First-principles data

crystal, space group, system, method, result
V2Al3, P4132, "(001) surface, 10.0 Å film", WC, DOS near EF (about ±0.2 eV) 0.811 states/eV per atom
AgAuPdSn, No. 156, -, DFT-r2SCAN, DOS near EF (about ±0.2 eV) 0.314 states/eV per atom; ⟨vF⟩ 7.535 10⁵ m/s
Y4SnTe4, No. 12, -, DFT-PBEsol, DOS near EF (about ±0.2 eV) 0.165 states/eV per atom
TaOsSb, -, "(110) film, about 13 Å thick (on the ordered crystal's own axes), with Bi for the outermost Sb", BLYP, DOS near EF (about ±0.2 eV) 0.244 states/eV per atom